compound  space group  method  result  expt.
MgSi8N10  C2/m  r2SCAN meta-GGA  density 2.48 g/cm³; cohesive energy 5.60 eV/atom  -
Th2ZrS6  #189  r2SCAN+rVV10  density 6.69 g/cm³; energy above competing phases 52 meV/atom; cohesive energy 6.23 eV/atom  -
Ni7O8  #65  r2SCAN+U  density 6.28 g/cm³  -
Sc4Ni2Rh2SnTe3  Cmm2  r2SCAN+rVV10  density 7.09 g/cm³; energy above competing phases 37 meV/atom; cohesive energy 5.10 eV/atom  -
CsMo3O8  #164  r2SCAN+U  density 3.83 g/cm³; energy above competing phases -1 meV/atom  -
SrCa4Ir  #87  r2SCAN meta-GGA  density 3.09 g/cm³; energy above competing phases 50 meV/atom; cohesive energy 3.06 eV/atom; states at Fermi level 0.79 per eV per atom  -
BaAu2O2  #141  r2SCAN meta-GGA  density 9.76 g/cm³; energy above competing phases 73 meV/atom; cohesive energy 4.16 eV/atom  -
Hg3ZnAu8O16  #81  r2SCAN+rVV10  density 11.71 g/cm³; cohesive energy 3.25 eV/atom  -
NiBi2  #225  optB88-vdW  density 10.65 g/cm³; energy above competing phases 69 meV/atom; states at Fermi level 0.44 per eV per atom  -
Pb7Sb2F20  Imm2  r2SCAN+rVV10  density 7.35 g/cm³; energy above competing phases 24 meV/atom; cohesive energy 4.11 eV/atom  -
BaInO  Pbcm  r2SCAN meta-GGA  density 6.41 g/cm³; energy above competing phases 75 meV/atom; cohesive energy 4.22 eV/atom; states at Fermi level 0.17 per eV per atom  -
Ac2O3  #12  r2SCAN meta-GGA  density 9.01 g/cm³; energy above competing phases 22 meV/atom; cohesive energy 6.68 eV/atom  Ac2O3 (hexagonal La2O3 type, P-3m1): density 9.19 g/cm³ (X-ray diffraction)